First-principles data

Compound & Symmetry & Case & Theory & Remark & Result \\
\hline
TiMoC & P3m1, #156 & neutral Mo antisite on the Ti site (Mo$_{\mathrm{Ti}}$), 27-atom simulation cell & DFT (PBE) & - & DOS near E$_{F}$ (about ±0.4 eV) 0.548 states/eV per atom \\
ordered Hf$_{0.5}$Ti$_{0.5}$S$_{2}$ & Pc, #7 & - & MACE-MPA-0 (machine-learned potential) & - & Voigt–Reuss–Hill shear modulus 36.26 GPa; E$_{Hill}$ 92.06 GPa; ν$_{H}$ 0.269; isotropic aggregate V$_{P}$ 4.669 km s⁻¹; shear sound speed (polycrystalline) 2.623 km s⁻¹; Debye temperature Θ$_{D}$ from the average sound velocity 327.8 K \\
HfZrTi2O8 & I-4m2 & neutral Ti vacancy (site 2 of 2), 36-atom cell & DFT (PBE) & - & average outward relaxation of the first-neighbor shell around the defect 0.225 Å; maximum host-atom displacement Δr$_{max}$ 0.326 Å \\
Li3NbTe3S & R3m & - & DFT (PBEsol) & - & ΔH$_{f}$ -0.74 eV per atom \\
HfS$_{2}$ & I$\bar{4}$2d, #122 & (110) facet, d$_{slab}$ = 5.8 Å & DFT (PBE) & doubtful: the cells may differ in a second way, such as a distortion that only some of them made, so their differences needn't come from the stated change & E$_{surf}$ 0.00 J m⁻² \\
NaCl-type LiH & - & (110) facet, d$_{slab}$ = 9.9 Å & DFT (PBEsol) & - & electron affinity (EA) 1.45 eV \\
Al$_{5}$PAs$_{3}$Sb & R3m, #160 & (11$\bar{2}$0) facet, d$_{slab}$ = 6.0 Å & PET-MAD-S 1.6 (machine-learned potential) & - & E$_{surf}$ 0.81 J m⁻² \\
Ir$_{2}$Al$_{9}$ & P2$_{1}$/c, #14 & (001) facet, d$_{slab}$ = 8.7 Å & DFT (PBE) & - & vacuum work function 4.36 eV \\
InGa$_{2}$Al$_{3}$N$_{6}$ & Cm, #8 & neutral Al vacancy (V$_{\mathrm{Al}}$) (site 3 of 3), 36-atom supercell, elemental reference states & DFT (PBE) & - & energy of formation 8.78 eV \\
Si$_{2}$GeO$_{6}$ & C2, #5 & neutral Si interstitial (Si$_{\mathrm{i}}$), 36-atom simulation cell & DFT (PBE) & - & calculated widest gap in the density of states around E$_{F}$ 2.166 eV; calculated HOMO-LUMO gap 1.894 eV \\
ordered Cd$_{0.5}$Hg$_{0.5}$Se & P$\bar{4}$m2, #115 & - & PET-OMat-S (machine-learned potential) & - & Debye temperature Θ$_{D}$ from the average sound velocity 161.3 K \\
BaGa$_{2}$As$_{2}$ & P2$_{1}$/c, #14 & (010) facet, d$_{slab}$ = 4.9 Å & BLYP+D3 & - & ionization energy 2.91 eV \\
PdTeSe & P3m1 & (11-20) surface, 5.9 Å film & r2SCAN meta-GGA & - & average nearest-neighbor distance ⟨d$_{NN}$⟩ 2.533 Å; slab thickness between the outermost nuclei 3.671 Å; minimum distance between any two atoms 2.446 Å \\
Mg$_{2}$CdZnO$_{4}$ & P3m1, #156 & (11$\bar{2}$0) facet, d$_{slab}$ = 6.7 Å & HSE06@PBE & - & ionization energy 6.97 eV \\
Ag$_{2}$PdP$_{2}$O$_{7}$ & C2/c, #15 & N atom occupying an O lattice site (N$_{\mathrm{O}}$) (site 2 of 4), 1-in-14 replacement & SevenNet-0 (machine-learned potential) & - & substitution energy 3.80 eV \\
Li$_{7}$Sn$_{2}$ & Cmmm, #65 & neutral Sn antisite on the Li site (Sn$_{\mathrm{Li}}$) (site 1 of 6), Li-rich environment, 36 atoms per supercell & DFT (PBEsol) & - & energy of formation 2.70 eV \\